DFT results

Formula & Space group & System & Theory & Remark & Result \\
\hline
Ge5C7 & P3m1 & under biaxial strain of -3% in the (0001) plane, other dimensions fixed & rVV10 & - & ⟨d_NN⟩ 1.816 Å; min. C–1NN distance 1.495 Å; d_max from C to its first coordination shell 1.918 Å \\
PtAg3 & Cmmm & on the lattice of CoAg3 & DFT-PBEsol & - & ⟨d_NN⟩ 2.707 Å; ⟨d_NN⟩ (Pt site, 14-fold coordination) 2.892 Å \\
Al8As7Sb & Pm & +2.4% uniaxial strain along [010], other dimensions held & DFT-r2SCAN & - & ⟨d_NN⟩ 2.482 Å; min. Sb–1NN distance 2.618 Å; d_max from Sb to its first coordination shell 2.649 Å \\
NbTe2 & - & atomically thin sheet & DFT-r2SCAN & - & ⟨d_NN⟩ 2.811 Å; distance between the outermost atomic planes 3.637 Å; length of lattice vector a 3.712 Å; ⟨d_NN⟩ (Te site, 3-fold coordination) 2.811 Å \\
Zn2SeTe & P-6m2 & lattice fixed to that of Fe2SeTe & DFT-PBE & doubtful & ⟨d_NN⟩ 2.557 Å; ⟨d_NN⟩ (Zn site, 8-fold coordination) 2.626 Å \\
CrBi2S2Te2 & - & atomically thin sheet & DFT-PBE & - & ⟨d_NN⟩ 2.804 Å; distance between the outermost atomic planes 10.15 Å; length of lattice vector a 4.125 Å; ⟨d_NN⟩ (Cr site, 6-fold coordination) 2.741 Å \\
Cu2InGaSe4 & I-4 & shear strain of +1.5% between the [001] and [100] directions & DFT-PBEsol & - & ⟨d_NN⟩ 2.424 Å; min. Ga–1NN distance 2.450 Å; d_max from Ga to its first coordination shell 2.458 Å \\
V2S3Se & - & atomically thin sheet & DFT-PBEsol & - & ⟨d_NN⟩ 2.342 Å; distance between the outermost atomic planes 3.094 Å; length of lattice vector a 3.156 Å; lattice constant b 5.469 Å; ⟨d_NN⟩ (V site, 6-fold coordination) 2.360 Å \\
WMoO6 & P21 & shear strain of +1.12% between the [100] and [010] directions & DFT-PBEsol & - & ⟨d_NN⟩ 1.786 Å; min. O–1NN distance 1.735 Å \\
AgP2BiSe6 & - & atomically thin sheet, under an in-plane biaxial strain of -1.5% & DFT-PBE & - & ⟨d_NN⟩ 2.340 Å; distance between the outermost atomic planes 3.622 Å; min. Se–1NN distance 2.203 Å; d_max from Se to its first coordination shell 2.217 Å \\
K3Sb & P63/mmc & +2% biaxial strain in the (0001) plane, other dimensions held & DFT-PBEsol & - & ⟨d_NN⟩ 3.537 Å; min. Sb–1NN distance 3.534 Å; d_max from Sb to its first coordination shell 3.980 Å \\
TlO4Cl & F-43m & under biaxial strain of +2.25% in the (110) plane, other dimensions fixed & DFT-PBE & - & ⟨d_NN⟩ 1.758 Å; min. O–1NN distance 1.468 Å; d_max from O to its first coordination shell 1.469 Å \\
CrVS4 & P-6m2 & +2.25% shear strain between [11-20] and [0001] & PBE+D3(BJ) & - & ⟨d_NN⟩ 2.309 Å; min. Cr–1NN distance 2.292 Å; d_max from Cr to its first coordination shell 2.294 Å \\
rock-salt HfN & Fm-3m & - & DFT-PBE & doubtful & ⟨d_NN⟩ 2.267 Å \\
Li2TiTa & Pmm2 & lattice fixed to that of Li2ScTa & DFT-PBEsol & - & ⟨d_NN⟩ 2.747 Å; ⟨d_NN⟩ (Ti site, 12-fold coordination) 2.993 Å \\
Co3PdB2 & Fmm2 & uniaxial [001] strain of +3%, laterally clamped & DFT-PBEsol & - & ⟨d_NN⟩ 2.164 Å; min. Co–1NN distance 2.152 Å; d_max from Co to its first coordination shell 2.777 Å \\